{"formula": "AlHCl adsorbed on Al-terminated γ-TiAl(110)", "xc": "optB88-vdW//rev-vdW-DF2", "remark": "the same calculation in rev-vdW-DF2 missed its lab check; some starts fell apart, so it may be short-lived", "formation energy (against Al(s) and HCl(g)) [eV]": -2.13}
{"formula": "amorphous multicomponent oxide with In, Ga and Zn cations in a mole ratio of 3:1:1", "case": "O atom (bonded to 2 In and 1 Ga; 3.20 Å from the defect) at interstitial H (charge -1; as a hydroxyl; nearest metals In at 2.7 Å, In at 2.8 Å, In at 2.9 Å, Ga at 2.9 Å and Zn at 3.1 Å)", "xc": "r²SCAN", "remark": "not checked against measurements; a learned potential made the glass; it may ionize in a larger cell; metals trap two of the electrons, and in HSE06 such forms are almost never as stable as charge +1; includes a lasting rearrangement of the glass; without the cell's charged background, about 0.2 eV higher per unit of positive charge; with the core hole its sign may differ", "initial-state O 1s binding-energy shift (relative to its element's mean in the defect-free film) [eV]": 0.34, "initial-state O 1s binding-energy shift (relative to the same atom without the defect) [eV]": 0.08}
{"formula": "12.5 cat.% La-doped monoclinic (P21/c) ZrO2 with charge-compensating vacancies on 3.12% of the oxygen sites and the dopants filling consecutive cation planes perpendicular to the c axis of the polar phase", "case": "Zr28La4O62 periodic cell, no epitaxial constraint, relaxed lattice", "xc": "r²SCAN", "mean static permittivity (at fixed strain)": 22.8, "lowest principal static permittivity (at fixed strain)": 19.5, "middle principal static permittivity (at fixed strain)": 23.7, "highest principal static permittivity (at fixed strain)": 25.0}
{"formula": "AlH3(N(CH3)3) adsorbed on Al-terminated θ-CuAl2(001) precovered with 8.2 Cl per nm²", "case": "lateral cell area: 1.46 nm²", "xc": "r2SCAN+rVV10//rev-vdW-DF2", "remark": "the same calculation in rev-vdW-DF2 missed its lab check on clean surfaces; the surface itself rearranges; it binds differently on the clean surface", "change in adsorption energy from the clean surface (positive if weaker) [eV]": -0.32}